Relaxed structures from a DFT study of C on Hf's site near the interface of amorphous HfO2 on amorphous SiO2

They can include metastable forms and reference structures, such as a clean host or a free molecule. Learned potentials proposed many of the starting structures, and made any amorphous part.

A periodic cell (CHf39O150Si35, charge -2), relaxed in r2SCAN:
225
Lattice="11 0 0 0 11 0 0 0 24.3671" pbc="T T T"
Si 8.225 2.607 0.19
Hf 7.804 7.673 0.22
O 2.18 2.713 0.268
O 0.998 8.748 0.453
Hf 4.19 7.219 1.011
O 7.361 1.513 1.085
O 9.515 3.079 1.102
Hf 10.259 5.096 1.286
O 6.086 7.453 1.276
Hf 0.248 10.382 1.261
O 9.013 8.976 1.368
O 4.166 1.224 1.777
O 8.671 6.286 1.771
Hf 7.726 10.507 1.791
O 1.874 0.248 1.942
O 9.576 0.417 1.908
Hf 2.477 2.363 2.191
O 0.606 6.056 2.299
O 3.197 8.83 2.368
O 3.272 6.422 2.587
O 4.475 3.455 2.708
O 5.841 10.81 2.721
Hf 5.824 1.992 2.798
O 0.193 9.039 2.904
O 7.494 3.169 3.05
Hf 3.621 10.663 2.972
O 0.448 2.112 3.072
Hf 9.41 2.13 3.065
O 2.047 4.013 3.305
O 9.78 4.345 3.294
Hf 9.368 8.214 3.341
Hf 1.701 7.711 3.376
O 7.584 9.178 3.368
Hf 7.778 5.112 3.456
O 5.912 5.58 3.836
Hf 3.876 5.015 3.859
O 8.162 0.611 3.992
O 2.839 1.303 4.126
Hf 0.448 5.032 4.342
O 10.797 7.031 4.411
O 8.255 6.784 4.55
O 5.565 1.45 4.722
Hf 6.364 10.133 4.723
O 4.347 9.989 4.816
O 2.118 6.073 4.861
Hf 1.153 1.935 5.039
O 9.905 2.31 5.141
O 2.058 8.748 5.101
O 9.491 9.1 5.224
O 0.205 0.185 5.388
O 7.598 4.482 5.541
O 6.009 8.233 5.473
O 3.911 3.835 5.552
O 4.368 6.322 5.684
Hf 9.115 0.278 5.844
O 1.236 3.819 5.788
Hf 6.411 6.301 5.844
O 10.155 5.253 6.089
Hf 3.946 8.369 6.143
Hf 4.34 1.991 6.242
Hf 9.699 7.244 6.194
O 7.217 10.619 6.469
Hf 9.061 3.566 6.576
Hf 0.873 9.787 6.644
O 2.366 1.56 6.705
Hf 2.688 5.084 6.747
O 8.307 1.74 7.039
O 7.977 6.814 7.182
O 0.317 7.912 7.226
O 2.7 9.569 7.438
O 4.825 0.367 7.451
O 9.767 10.228 7.512
O 5.782 2.715 7.573
O 3.14 6.932 7.623
O 5.012 8.654 7.886
O 10.954 2.985 7.997
Hf 6.721 0.877 8.12
O 3.256 3.611 8.106
O 1.16 5.498 8.11
O 5.766 5.667 8.06
O 0.88 0.155 8.242
O 8.73 4.126 8.508
Hf 1.641 1.968 8.611
Hf 1.599 7.424 8.843
Hf 7.724 5.918 8.997
Hf 3.96 10.24 8.962
Hf 5.009 3.875 9.207
Hf 10.773 4.555 9.247
Hf 4.83 7.283 9.333
O 9.688 6.362 9.423
Hf 10.188 10.647 9.409
O 8.398 1.009 9.542
O 3.266 1.127 9.52
O 6.07 10.353 9.536
O 0.371 8.901 9.691
O 6.867 7.479 9.848
O 3.153 8.432 9.756
O 5.902 2.071 10.026
O 3.802 5.696 9.993
O 6.799 4.493 10.189
O 1.351 3.552 10.297
O 0.171 1.08 10.441
Hf 7.931 2.779 10.483
O 9.017 9.223 10.541
O 1.06 6.307 10.592
O 9.781 3.58 10.894
Hf 7.038 9.292 10.925
O 3.942 3.529 11.025
Hf 10.351 7.646 10.962
O 5.121 8.255 11.33
O 3.879 10.497 11.305
Hf 4.199 1.572 11.377
Hf 2.56 4.998 11.432
Hf 0.255 2.506 11.784
O 9.017 6.596 12.095
Si 4.169 9.215 12.235
O 7.26 10.778 12.173
O 2.352 1.762 12.305
O 7.862 2.292 12.369
O 0.231 8.162 12.637
O 5.411 1.523 12.922
O 0.952 4.211 12.916
Si 6.967 1.106 13.029
O 3.413 5.807 13.048
O 7.253 8.179 13.052
O 2.941 8.567 13.079
Si 8.39 7.067 13.475
O 5.159 9.696 13.467
O 0.239 1.653 13.608
Si 1.799 1.291 13.777
O 2.009 10.74 14.032
Si 0.016 7.682 14.149
Si 6.123 8.63 14.182
O 9.594 4.112 14.296
Si 0.185 4.561 14.329
O 7.702 5.886 14.336
Si 4.284 5.987 14.384
O 0.367 6.147 14.45
O 5.318 7.257 14.419
Si 2.355 9.245 14.446
O 9.429 7.846 14.467
O 7.402 0.856 14.574
O 5.063 4.573 14.61
O 2.693 2.083 14.856
O 1.027 8.556 15.05
Si 8.395 4.718 15.225
O 6.977 9.344 15.365
O 3.444 9.237 15.648
O 0.746 3.939 15.706
O 7.205 3.748 15.788
O 3.46 6.238 15.781
Si 7.608 10.818 15.771
Si 5.582 3.858 15.97
O 4.894 2.403 16.223
O 9.168 10.873 16.249
Si 3.344 1.94 16.327
O 9.162 5.348 16.5
O 0.268 1.503 16.666
O 3.047 0.466 16.902
Si 0.889 2.989 16.994
O 6.788 0.281 17.083
Si 3.353 9.902 17.122
O 5.076 4.778 17.228
Si 4.209 6.166 17.227
O 2.481 2.913 17.295
Si 10.043 0.68 17.358
O 5.305 7.336 17.487
O 4.727 9.889 17.906
O 2.351 9.014 18.029
Si 8.934 5.684 18.061
O 9.19 1.82 18.166
O 7.601 6.518 18.236
O 0.167 3.514 18.348
Si 6.18 10.395 18.275
O 3.109 6.425 18.383
O 7.033 9.04 18.53
O 10.596 10.647 18.475
O 10.182 6.534 18.597
Si 6.449 7.531 18.626
O 8.73 4.306 18.873
Si 9.755 3.079 19.032
Si 2.605 7.81 19.108
O 6.078 0.286 19.605
O 1.247 7.452 19.841
Si 10.669 7.246 19.963
Si 10.093 10.293 19.987
O 5.951 7.196 20.127
O 9.992 8.699 20.145
O 3.655 8.347 20.218
O 8.607 10.876 20.16
O 9.897 2.772 20.626
Si 7.248 0.534 20.683
O 7.413 2.118 20.868
O 0.044 10.996 21.067
O 10.281 6.328 21.226
Si 4.764 7.628 21.161
Si 8.627 2.856 21.645
O 4.053 6.322 21.786
O 8.22 4.383 21.915
O 6.866 10.855 22.072
O 5.41 8.688 22.223
O 1.845 1.455 22.269
Si 0.924 0.113 22.428
O 5.653 4.415 22.356
O 3.181 3.785 22.477
O 1.84 9.774 22.468
Si 4.21 5.024 22.774
Si 10.579 6.671 22.8
O 1.107 7.238 22.759
Si 7.069 4.821 22.971
Si 5.876 10.028 23.01
O 8.786 2.123 23.102
Si 2.816 2.363 23.194
O 7.115 6.371 23.282
O 4.531 10.968 23.326
C 4.493 1.35 23.39
O 9.479 7.666 23.415
O 5.511 1.977 23.535
Si 1.838 8.497 23.477
O 10.552 5.339 23.743
O 0.079 0.188 23.789
O 3.359 8.194 23.89
O 4.157 5.527 24.3
O 6.83 9.645 24.311
O 7.373 3.979 24.359

A periodic cell (CHf39O150Si35, charge -1, net moment 1 μB), relaxed in r2SCAN:
225
Lattice="11 0 0 0 11 0 0 0 24.3671" pbc="T T T"
O 7.008 3.586 0.011
O 3.997 5.635 0.001
O 3.079 2.484 0.108
Si 8.15 2.446 0.181
Hf 7.712 7.353 0.272
C 4.568 0.164 0.501
O 0.984 3.567 0.509
O 0.864 8.979 0.564
O 4.994 1.257 0.778
Hf 4.04 7.35 0.975
O 7.441 1.293 1.118
O 9.377 2.979 1.102
Hf 10.51 4.859 1.182
O 5.921 7.781 1.224
O 8.845 8.633 1.482
Hf 0.356 10.622 1.519
O 2.288 0.324 1.631
O 8.518 5.896 1.577
Hf 7.635 10.258 1.693
Hf 2.322 2.406 1.963
O 9.437 0.091 2.111
O 0.554 6.052 2.381
O 3.111 8.798 2.409
O 4.323 3.249 2.607
O 3.241 6.375 2.558
O 0.398 1.634 2.81
Hf 5.869 2.011 2.842
O 5.728 10.882 2.755
O 0.233 9.12 3.014
Hf 3.676 10.547 3.041
Hf 9.357 1.978 3.056
O 7.48 3.09 3.061
O 9.832 4.226 3.256
Hf 7.879 5.068 3.338
O 1.778 3.741 3.4
Hf 1.666 7.653 3.432
Hf 9.389 8.313 3.443
O 7.548 9.272 3.464
O 5.938 5.448 3.719
O 2.889 1.269 3.849
Hf 3.934 4.974 3.783
O 8.126 0.685 4.199
Hf 0.376 5.03 4.4
O 8.275 6.763 4.436
O 10.812 7.076 4.488
O 5.581 1.51 4.77
O 2.152 5.981 4.798
Hf 6.415 10.225 4.843
Hf 1.284 2.002 4.895
O 4.37 10.009 4.863
O 10.034 2.341 5.06
O 2.122 8.698 5.13
O 9.467 9.134 5.31
O 0.324 0.224 5.395
O 3.895 3.794 5.43
O 7.638 4.469 5.533
O 6.045 8.247 5.473
O 4.434 6.272 5.609
O 1.248 3.813 5.841
Hf 6.485 6.292 5.756
Hf 9.231 0.289 5.903
O 10.168 5.285 6.122
Hf 4.003 8.346 6.164
Hf 9.768 7.29 6.277
Hf 4.457 2.088 6.371
O 2.447 1.554 6.573
Hf 9.094 3.555 6.553
O 7.312 10.596 6.58
Hf 2.737 5.079 6.691
Hf 0.973 9.855 6.7
O 8.409 1.739 7.056
O 7.989 6.834 7.133
O 0.406 7.94 7.237
O 2.811 9.633 7.416
O 4.912 0.402 7.474
O 9.914 10.241 7.544
O 5.928 2.759 7.626
O 3.166 6.938 7.554
O 5.067 8.649 7.903
O 0.002 2.947 8.016
O 3.4 3.55 7.99
O 1.248 5.451 8.09
O 5.807 5.674 8.07
Hf 6.817 0.873 8.18
O 0.992 0.2 8.334
Hf 1.763 2.022 8.5
O 8.787 4.141 8.472
Hf 1.656 7.381 8.855
Hf 7.769 5.923 8.96
Hf 4.027 10.253 8.98
Hf 10.821 4.533 9.232
Hf 5.094 3.9 9.251
O 9.751 6.38 9.33
Hf 4.886 7.279 9.344
O 3.333 1.163 9.51
Hf 10.261 10.616 9.483
O 8.451 1.01 9.565
O 6.126 10.351 9.559
O 3.192 8.424 9.726
O 0.431 8.864 9.702
O 3.803 5.687 9.945
O 6.918 7.467 9.854
O 5.96 2.082 10.063
O 6.872 4.503 10.188
O 1.408 3.493 10.266
Hf 7.989 2.774 10.521
O 9.06 9.199 10.545
O 1.072 6.24 10.563
O 0.097 0.949 10.668
O 9.838 3.592 10.879
Hf 10.378 7.603 10.944
O 4.005 3.544 11.028
Hf 7.085 9.276 10.956
O 5.146 8.258 11.321
O 3.913 10.503 11.293
Hf 4.237 1.579 11.396
Hf 2.583 4.973 11.433
Hf 0.297 2.498 11.805
O 9.006 6.579 12.044
Si 4.2 9.223 12.234
O 7.321 10.778 12.178
O 2.399 1.802 12.329
O 7.912 2.295 12.398
O 0.29 8.058 12.608
O 5.462 1.509 12.929
O 0.987 4.239 12.925
Si 7.021 1.096 13.048
O 3.461 5.82 13.001
O 7.27 8.174 13.04
O 2.962 8.589 13.07
Si 8.405 7.048 13.441
O 5.197 9.696 13.461
O 0.286 1.711 13.655
Si 1.841 1.332 13.806
O 2.05 10.775 14.019
Si 0.048 7.652 14.138
Si 6.151 8.624 14.187
O 9.611 4.122 14.287
Si 0.208 4.552 14.349
O 7.712 5.877 14.309
Si 4.3 5.989 14.36
O 5.336 7.258 14.417
O 9.455 7.826 14.416
Si 2.362 9.271 14.429
O 0.405 6.136 14.51
O 7.47 0.839 14.586
O 5.067 4.572 14.605
O 2.722 2.126 14.888
O 1.021 8.592 15.011
Si 8.409 4.726 15.218
O 7.011 9.331 15.369
O 3.429 9.253 15.648
O 0.733 3.912 15.732
O 3.428 6.241 15.726
O 7.208 3.777 15.803
Si 7.606 10.814 15.807
Si 5.582 3.885 15.984
O 4.883 2.443 16.282
Si 3.332 1.975 16.375
O 9.124 10.879 16.409
O 9.193 5.371 16.479
O 0.207 1.52 16.782
O 3.014 0.488 16.907
O 6.686 0.286 17.045
Si 0.851 3.007 17.055
Si 3.294 9.919 17.119
O 5.06 4.833 17.215
Si 4.159 6.196 17.18
O 2.445 2.921 17.352
O 5.219 7.401 17.424
Si 9.965 0.749 17.499
O 4.646 9.887 17.936
Si 8.897 5.788 18.009
O 2.272 9.032 18.011
O 7.528 6.582 18.053
O 9.085 1.925 18.229
O 3.053 6.441 18.333
Si 6.098 10.414 18.254
O 0.111 3.579 18.387
Si 6.385 7.558 18.54
O 6.966 9.072 18.53
O 10.079 6.711 18.575
O 10.493 10.819 18.716
O 8.685 4.45 18.882
Si 9.675 3.2 19.059
Si 2.546 7.816 19.071
O 5.982 0.325 19.564
O 1.208 7.433 19.826
O 5.898 7.142 20.032
Si 10.622 7.324 19.968
O 3.611 8.338 20.187
Si 9.974 10.393 20.201
O 10.028 8.794 20.267
O 8.425 10.806 20.381
Si 7.068 0.583 20.707
O 9.762 2.929 20.666
O 7.295 2.158 20.82
Si 4.736 7.587 21.078
O 10.199 6.369 21.199
O 10.793 0.152 21.36
Si 8.469 2.897 21.646
O 4.037 6.331 21.781
O 7.866 4.337 22.021
O 6.454 0.083 22.109
O 5.435 8.612 22.153
O 5.194 4.147 22.545
O 1.259 1.973 22.588
O 2.5 4.313 22.639
Si 0.652 0.454 22.709
Si 10.332 6.915 22.74
O 0.713 7.778 22.673
O 1.764 10.252 22.756
Si 3.909 5.113 22.852
Si 5.959 9.864 22.991
O 8.707 2.087 23.054
Si 6.66 4.557 23.097
O 9.025 7.735 23.179
O 6.704 6.08 23.523
Si 1.626 8.808 23.53
Si 1.926 3.098 23.556
O 10.469 5.679 23.794
O 3.093 8.229 23.846
O 4.59 10.501 23.788
O 10.86 0.407 24.112
O 7.04 9.563 24.146

A periodic cell (CHf39O150Si35, charge -3, net moment 1 μB), relaxed in r2SCAN:
225
Lattice="11 0 0 0 11 0 0 0 24.3671" pbc="T T T"
Si 8.04 2.451 0.18
Hf 7.763 7.401 0.225
O 1.024 3.445 0.497
O 0.754 8.995 0.508
C 4.899 10.805 0.865
O 7.214 1.316 1.021
Hf 4.085 7.474 1.015
O 9.313 2.926 1.081
Hf 10.555 4.752 1.165
O 5.997 7.85 1.286
O 4.544 1.053 1.425
O 8.555 5.876 1.516
O 8.774 8.655 1.481
Hf 0.203 10.633 1.495
O 2.131 0.264 1.606
Hf 7.335 10.22 1.625
Hf 2.492 2.295 1.857
O 9.23 0.128 2.017
O 0.595 5.973 2.344
O 3.047 8.778 2.413
O 3.267 6.397 2.538
O 4.314 3.347 2.597
O 0.308 1.507 2.864
Hf 5.812 2.017 2.878
Hf 3.748 10.564 2.851
O 7.472 3.078 3.031
O 0.183 9.11 2.989
O 5.928 10.971 3.034
Hf 9.322 1.918 3.067
O 9.824 4.201 3.224
O 1.713 3.611 3.33
Hf 7.898 5.048 3.253
Hf 1.634 7.647 3.409
Hf 9.334 8.33 3.41
O 7.531 9.249 3.489
Hf 3.965 5.008 3.749
O 5.96 5.477 3.695
O 2.95 1.258 3.785
O 8.209 0.666 4.317
Hf 0.402 4.959 4.35
O 8.266 6.735 4.399
O 10.791 7.025 4.428
Hf 1.325 1.969 4.795
O 2.153 5.947 4.758
O 4.405 9.941 4.777
O 5.627 1.619 4.865
Hf 6.455 10.205 4.893
O 10.064 2.365 5.089
O 2.09 8.637 5.155
O 9.497 9.107 5.327
O 0.358 0.215 5.429
O 3.941 3.839 5.43
O 7.629 4.445 5.506
O 6.096 8.238 5.528
O 4.441 6.313 5.577
Hf 6.506 6.289 5.686
O 1.307 3.776 5.811
Hf 9.285 0.302 5.954
O 10.208 5.243 6.097
Hf 4.016 8.372 6.113
Hf 9.797 7.256 6.224
Hf 4.496 2.138 6.392
O 2.496 1.548 6.539
Hf 9.084 3.559 6.507
Hf 2.752 5.088 6.643
Hf 0.982 9.819 6.692
O 7.378 10.579 6.663
O 8.444 1.751 7.101
O 8.023 6.772 7.101
O 0.41 7.896 7.248
O 2.831 9.648 7.384
O 4.942 0.409 7.468
O 3.189 6.933 7.555
O 9.971 10.204 7.578
O 5.966 2.772 7.685
O 5.069 8.67 7.892
O 0.036 2.917 8.042
O 3.429 3.576 7.987
O 1.266 5.427 8.089
O 5.797 5.669 8.099
Hf 6.851 0.858 8.171
O 1.038 0.192 8.381
Hf 1.812 2.023 8.41
O 8.815 4.136 8.465
Hf 1.674 7.35 8.845
Hf 7.779 5.909 8.932
Hf 4.028 10.265 8.947
Hf 10.836 4.511 9.222
Hf 5.108 3.909 9.261
Hf 4.89 7.285 9.303
O 9.752 6.36 9.353
O 3.364 1.193 9.499
Hf 10.3 10.587 9.506
O 8.462 0.986 9.587
O 6.128 10.353 9.565
O 3.196 8.435 9.71
O 0.451 8.835 9.722
O 6.93 7.468 9.829
O 3.793 5.71 9.964
O 5.97 2.088 10.115
O 6.898 4.5 10.189
O 1.421 3.487 10.287
Hf 8.005 2.763 10.507
O 1.076 6.223 10.562
O 9.075 9.174 10.556
O 0.053 0.882 10.785
O 9.851 3.583 10.884
Hf 10.385 7.574 10.937
Hf 7.093 9.27 10.927
O 4.019 3.558 11.048
O 5.157 8.259 11.31
O 3.914 10.514 11.283
Hf 4.259 1.588 11.378
Hf 2.584 4.971 11.424
Hf 0.31 2.493 11.797
O 9.018 6.557 12.064
Si 4.205 9.228 12.206
O 7.323 10.756 12.184
O 2.412 1.809 12.332
O 7.92 2.286 12.391
O 0.309 8.005 12.613
O 5.467 1.496 12.938
O 0.977 4.25 12.949
Si 7.028 1.088 13.031
O 3.453 5.825 13.012
O 7.27 8.161 13.034
O 2.956 8.606 13.039
Si 8.408 7.047 13.444
O 5.191 9.69 13.451
O 0.301 1.746 13.68
Si 1.851 1.351 13.803
O 2.037 10.79 14.027
Si 0.052 7.634 14.143
Si 6.151 8.623 14.169
O 9.601 4.12 14.325
O 7.707 5.886 14.322
Si 0.202 4.543 14.369
Si 4.296 5.994 14.36
O 5.335 7.259 14.423
O 9.459 7.832 14.416
Si 2.359 9.28 14.399
O 7.491 0.841 14.573
O 5.066 4.578 14.617
O 0.389 6.127 14.567
O 2.738 2.142 14.888
O 1.029 8.591 14.998
Si 8.401 4.741 15.238
O 7.015 9.331 15.35
O 3.44 9.26 15.609
O 3.423 6.245 15.727
O 7.202 3.791 15.828
O 0.722 3.902 15.759
Si 7.617 10.811 15.786
Si 5.576 3.893 15.996
O 4.887 2.447 16.296
Si 3.335 1.98 16.374
O 9.133 10.873 16.396
O 9.165 5.41 16.498
O 0.22 1.502 16.799
O 3.018 0.489 16.888
O 6.696 0.286 17.021
Si 0.85 2.992 17.076
Si 3.302 9.919 17.078
O 5.039 4.833 17.226
Si 4.143 6.2 17.185
O 2.447 2.914 17.363
O 5.203 7.399 17.436
Si 9.973 0.724 17.504
O 2.264 9.036 17.948
O 4.655 9.884 17.89
Si 8.862 5.787 18.036
O 7.476 6.546 18.117
O 9.103 1.901 18.242
Si 6.102 10.415 18.229
O 3.023 6.447 18.322
O 0.114 3.558 18.412
O 6.966 9.069 18.502
O 10.025 6.728 18.604
Si 6.355 7.567 18.57
O 10.491 10.763 18.697
O 8.678 4.423 18.868
Si 2.522 7.84 19.035
Si 9.672 3.182 19.082
O 5.969 0.338 19.521
O 1.174 7.48 19.771
Si 10.604 7.334 19.989
O 5.854 7.208 20.063
O 3.573 8.392 20.133
Si 9.955 10.392 20.199
O 9.997 8.792 20.317
O 8.408 10.823 20.316
Si 7.052 0.597 20.677
O 7.283 2.177 20.747
O 9.736 2.945 20.688
Si 4.67 7.675 21.093
O 10.269 6.334 21.203
O 10.775 0.194 21.318
Si 8.409 2.92 21.639
O 3.954 6.414 21.765
O 7.805 4.368 21.974
O 6.45 0.102 22.059
O 5.305 8.738 22.132
O 1.299 1.971 22.534
O 5.152 4.25 22.531
O 2.465 4.379 22.64
Si 0.644 0.47 22.681
O 0.852 7.68 22.68
O 1.713 10.235 22.697
Si 10.464 6.832 22.762
Si 3.862 5.206 22.862
O 8.598 2.106 23.038
Si 5.886 9.957 23.018
Si 6.627 4.638 23.077
O 9.177 7.664 23.214
Si 1.968 3.092 23.513
O 6.689 6.173 23.458
Si 1.628 8.831 23.546
O 10.579 5.557 23.762
O 3.122 8.365 23.91
O 4.736 10.757 23.893
O 7.09 9.479 23.996
O 10.823 0.447 24.056
O 3.193 2.522 24.355
O 6.989 3.685 24.361
O 3.977 5.767 24.356

A periodic cell (CHf39O150Si35, charge -2), relaxed in r2SCAN:
225
Lattice="11 0 0 0 11 0 0 0 24.3671" pbc="T T T"
O 3.115 2.55 0.031
Si 8.053 2.458 0.172
Hf 7.728 7.376 0.268
O 0.968 3.512 0.499
O 0.797 8.969 0.519
C 4.491 10.943 0.751
O 7.24 1.3 1.015
Hf 4.042 7.419 1.004
O 9.3 2.957 1.093
Hf 10.512 4.814 1.175
O 4.517 1.122 1.291
O 5.943 7.758 1.273
O 8.852 8.649 1.487
Hf 0.262 10.601 1.481
O 2.135 0.295 1.598
O 8.526 5.899 1.567
Hf 7.599 10.268 1.69
Hf 2.406 2.359 1.906
O 9.348 0.184 2.017
O 0.556 6.009 2.372
O 3.032 8.777 2.411
O 4.336 3.317 2.606
O 3.242 6.385 2.557
O 0.367 1.611 2.842
Hf 5.832 1.99 2.832
Hf 3.709 10.555 2.848
O 5.886 10.871 2.833
O 7.455 3.074 3.037
O 0.197 9.105 3.003
Hf 9.368 1.997 3.081
O 9.819 4.211 3.243
Hf 7.865 5.047 3.309
O 1.773 3.687 3.364
Hf 1.644 7.638 3.437
Hf 9.379 8.271 3.439
O 7.603 9.263 3.492
O 5.942 5.473 3.719
O 2.929 1.259 3.776
Hf 3.942 4.983 3.764
O 8.201 0.687 4.231
Hf 0.391 4.975 4.39
O 8.27 6.729 4.434
O 10.808 7.024 4.482
O 4.383 9.942 4.743
O 5.606 1.505 4.787
Hf 1.324 1.974 4.833
O 2.15 5.95 4.787
Hf 6.418 10.21 4.83
O 10.07 2.373 5.084
O 2.092 8.647 5.162
O 9.517 9.093 5.328
O 0.346 0.217 5.406
O 3.948 3.815 5.434
O 7.63 4.444 5.516
O 6.076 8.242 5.488
O 4.431 6.301 5.597
Hf 6.489 6.292 5.729
O 1.303 3.778 5.829
Hf 9.259 0.276 5.913
O 10.195 5.244 6.129
Hf 4.007 8.369 6.123
Hf 9.791 7.257 6.275
Hf 4.496 2.099 6.36
O 2.496 1.538 6.54
Hf 9.082 3.548 6.538
O 7.34 10.584 6.585
Hf 2.762 5.084 6.669
Hf 0.975 9.829 6.693
O 8.438 1.725 7.068
O 8.004 6.793 7.123
O 0.414 7.91 7.259
O 2.827 9.653 7.387
O 4.934 0.395 7.454
O 5.96 2.75 7.642
O 3.183 6.939 7.558
O 9.943 10.219 7.557
O 5.07 8.656 7.886
O 0.023 2.925 8.031
O 3.425 3.554 7.984
O 1.271 5.428 8.091
O 5.802 5.661 8.079
Hf 6.843 0.848 8.158
O 1.017 0.199 8.355
Hf 1.802 2.024 8.431
O 8.796 4.121 8.478
Hf 1.671 7.355 8.856
Hf 7.774 5.909 8.953
Hf 4.03 10.257 8.955
Hf 5.105 3.893 9.25
Hf 10.836 4.513 9.225
O 9.757 6.363 9.326
Hf 4.884 7.279 9.312
O 3.352 1.176 9.495
Hf 10.284 10.596 9.494
O 8.457 0.99 9.566
O 6.131 10.346 9.551
O 3.196 8.434 9.71
O 0.445 8.845 9.716
O 6.92 7.462 9.836
O 3.793 5.7 9.956
O 5.966 2.079 10.08
O 6.882 4.495 10.189
O 1.419 3.481 10.275
Hf 8.001 2.762 10.502
O 9.064 9.179 10.54
O 1.072 6.221 10.564
O 0.057 0.896 10.751
O 9.848 3.584 10.88
Hf 10.379 7.582 10.932
Hf 7.087 9.268 10.936
O 4.017 3.55 11.034
O 5.149 8.256 11.309
O 3.917 10.508 11.282
Hf 4.25 1.581 11.381
Hf 2.587 4.967 11.434
Hf 0.306 2.491 11.8
O 8.998 6.565 12.035
Si 4.2 9.223 12.213
O 7.32 10.761 12.177
O 2.409 1.807 12.328
O 7.922 2.284 12.384
O 0.293 8.019 12.604
O 5.468 1.501 12.926
O 0.981 4.245 12.94
Si 7.028 1.09 13.032
O 3.454 5.817 13.022
O 7.264 8.164 13.033
O 2.952 8.598 13.044
Si 8.397 7.039 13.428
O 5.189 9.69 13.452
O 0.301 1.736 13.672
Si 1.852 1.345 13.804
O 2.047 10.786 14.018
Si 0.044 7.638 14.136
Si 6.149 8.625 14.176
O 9.611 4.125 14.323
O 7.7 5.868 14.293
Si 0.21 4.548 14.365
Si 4.298 5.991 14.375
O 5.335 7.26 14.427
O 9.449 7.814 14.405
Si 2.354 9.275 14.404
O 0.403 6.132 14.545
O 7.48 0.843 14.575
O 5.067 4.575 14.624
O 2.742 2.133 14.886
O 1.012 8.6 14.993
Si 8.4 4.741 15.229
O 7.012 9.337 15.354
O 3.426 9.247 15.619
O 7.21 3.783 15.82
O 0.737 3.915 15.755
O 3.44 6.245 15.751
Si 7.623 10.814 15.79
Si 5.584 3.884 15.999
O 4.898 2.435 16.289
Si 3.346 1.972 16.372
O 9.147 10.87 16.378
O 9.147 5.434 16.485
O 0.234 1.508 16.768
O 3.028 0.483 16.895
O 6.722 0.29 17.042
Si 0.867 2.994 17.064
Si 3.308 9.912 17.088
O 5.055 4.819 17.236
Si 4.169 6.193 17.206
O 2.462 2.913 17.355
Si 9.997 0.722 17.478
O 5.242 7.38 17.46
O 4.677 9.87 17.874
Si 8.885 5.778 18.038
O 2.283 9.034 17.981
O 9.122 1.888 18.228
O 7.511 6.544 18.195
Si 6.116 10.407 18.234
O 0.135 3.545 18.409
O 3.063 6.453 18.356
O 6.989 9.069 18.51
O 10.078 6.692 18.592
Si 6.381 7.569 18.601
O 10.539 10.768 18.669
O 8.697 4.404 18.851
Si 9.69 3.167 19.067
Si 2.545 7.84 19.067
O 5.968 0.299 19.552
O 1.201 7.46 19.806
Si 10.622 7.323 19.979
O 5.874 7.244 20.105
O 3.584 8.409 20.18
Si 9.991 10.388 20.16
O 10.014 8.789 20.271
O 8.448 10.836 20.267
Si 7.086 0.568 20.668
O 9.739 2.927 20.678
O 7.277 2.151 20.773
Si 4.683 7.683 21.127
O 10.229 6.364 21.212
O 10.801 0.168 21.307
Si 8.418 2.908 21.631
O 3.964 6.414 21.785
O 7.803 4.353 21.968
O 6.565 0.027 22.075
O 5.32 8.72 22.216
O 5.145 4.236 22.525
O 1.253 1.984 22.56
O 2.445 4.373 22.625
Si 0.637 0.466 22.679
O 0.795 7.734 22.665
O 1.747 10.263 22.725
Si 10.395 6.897 22.759
Si 3.85 5.184 22.851
O 8.63 2.111 23.043
Si 5.945 9.941 23.049
Si 6.623 4.619 23.066
O 9.1 7.722 23.211
Si 1.912 3.12 23.525
O 6.705 6.149 23.468
Si 1.635 8.833 23.528
O 10.516 5.641 23.788
O 3.129 8.354 23.881
O 4.844 10.903 23.879
O 10.811 0.401 24.054
O 7.051 9.514 24.146
O 6.972 3.659 24.352
O 3.944 5.719 24.358
